Calculated properties

PBEsol on HSE06 geometries gives the point defect Co<sub>In</sub> in bixbyite indium oxide (charge 0, spin 2, on the In site with 6 O at a mean 2.18 Å, about S6 symmetry, nucleus: In with 6 O at 2.13 to 2.23 Å, 3.31 Å from the atom with the most spin, mean of 6 alike) an e²Qq/h of ¹¹⁵In of 108 MHz and a net spin within the atom's Voronoi cell of 0.003 electrons.

PBEsol on HSE06 geometries predicts that interstitial O in InGaZnO4 [P2/m] (Ga and Zn ordered in rows, charge +1, spin 1/2, about Cs symmetry, nucleus: In with 6 O at 2.12 to 2.31 Å, 2.31 Å from the atom with the most spin) (remark: the state is in doubt) has an e²Qq/h of ¹¹⁵In of 180 MHz and a net spin within the atom's Voronoi cell of -0.001 electrons.